Computed values

We ran DFT-r2SCAN on TiVFe2 (space group P4/mmm, no. 123) (remark: doubtful) and found that its net magnetization is 0.23 μB per atom.
When NiCo2Al2 (space group P3m1, no. 156) is calculated with WC, the net magnetization is 0.36 μB per atom.
When CoAg (space group P-6m2, no. 187) is calculated with r2SCAN+rVV10, the net magnetization is 0.93 μB per atom.
We ran DFT-PBE on EuCo2Al9 (space group P6/mmm, no. 191) (+4.5% uniaxial strain along [1-100]) and found that its net magnetization is 0.59 μB per atom.
When α-iron is calculated with optB88-vdW, the net magnetization is 2.13 μB per atom. Measurements on it find a saturation moment per atom of 2.22 μB (bulk).
When SrY2CoO5 (space group Immm, no. 71) (+2.4% biaxial strain in the (001) plane) is calculated with DFT-PBEsol (remark: doubtful: the k-mesh, or the interpolation on it, may be too coarse), the net magnetization is 0.24 μB per atom.
When FeVAs2 (space group P-3m1, no. 164) is calculated with DFT-PBEsol, the net magnetization is 0.30 μB per atom.
When Sr2TiFeO6 (space group P4/mmm) is calculated with DFT-r2SCAN, the net magnetization is 0.37 μB per atom.